Computed values

When an ordered monolayer of the carboxylic acid C13H26O2 (R-COOH → RCOO* + H*, R = dodecyl, H* on a surface anion) on bare rutile GeO<sub>2</sub>(110) (molecular coverage 3.74 nm⁻², 2 per periodic cell) is calculated with rev-vdW-DF2 (remark: this kind of calculation missed its lab check; sensitive to the slab's thickness; such changes were mostly too negative), the change in work function on coating (the step in the vacuum level, with no band bending) is -2.50 eV.

We ran BEEF-vdW on rev-vdW-DF2 geometries on an ordered monolayer of the sulfonic acid C10H5F17O3S (R-SO3H → RSO3* + ½ H2, R = 1H,1H,2H,2H-perfluorodecyl) on bare (111)-oriented aluminum surface (molecular coverage 2.42 nm⁻², 1 per periodic cell) (remark: this kind of calculation missed its lab check; such changes were mostly too negative; a thicker slab binds a little more weakly) and found that its change in work function on coating is 0.19 eV.

When an ordered monolayer of the carboxylic acid C12H24O3 (R-COOH → RCOO* + H*, R = 11-hydroxyundecyl, H* on a surface anion) on adsorbate-free anatase TiO<sub>2</sub>(101) (molecular coverage 2.58 nm⁻², 1 per periodic cell) is calculated with rev-vdW-DF2 (remark: this kind of calculation missed its lab check; such changes were mostly too negative), the change in work function on coating (the step in the vacuum level, with no band bending) is -1.26 eV.

When an ordered monolayer of the thiol C6H6S (R-SH → RS* + H*, R = phenyl, H* on a surface anion) on bare tetragonal SrTiO3(001), SrO-ended (3.3 molecules per nm², 1 per cell) is calculated with rev-vdW-DF2 (remark: this kind of calculation missed its lab check; such changes were mostly too negative), the change in work function on coating (the step in the vacuum level, with no band bending) is 2.92 eV.